Nb2VRh (P4/mmm), (001) plane strained biaxially by +1.5% by SG4 -> density of states within about 0.2 eV of the Fermi energy 0.896 states/eV per atom, mean Fermi velocity ⟨vF⟩ 3.004 10⁵ m/s, strain energy Es 6.423 meV per atom, average in-plane stress (σxx + σyy)/2 (tensile > 0) 4.555 GPa
LaSn2 (Fd-3m) by HSE06 hybrid DFT (remark: without LO-TO splitting) -> highest optical phonon frequency at Γ 153 cm^-1
digallium pentatelluride (I4/m) by DFT (PBEsol) -> average volume per atom 30.1 Å³/atom
RbKS (P42/mmc) by PET-OMAD-S+D3(BJ) (machine-learned potential) -> average volume per atom 33.4 Å³/atom
CdZn3SeS3 (Amm2) by r2SCAN meta-GGA -> harmonic mean of the directional hole effective masses 0.404 mₑ, highest zone-center phonon frequency of the computed cell 313.6 cm^-1
LaPtGe3 (I4mm), uniaxially strained by +1.5% along [001] by HSE12s -> density of states within about 0.2 eV of the Fermi energy 0.192 states/eV per atom, strain energy Es 1.762 meV per atom, σ (uniaxial, tension positive) 1.790 GPa
Sc3FeO (Pm-3m), -1.5% biaxial strain in the (111) plane by LDA+SOC -> calculated band gap 0.00 eV
Ti8Fe2ZnCd (I4/mmm) by r2SCAN meta-GGA -> minimum optical phonon frequency ω_min at the Γ point (imaginary modes negative) 108.2 cm^-1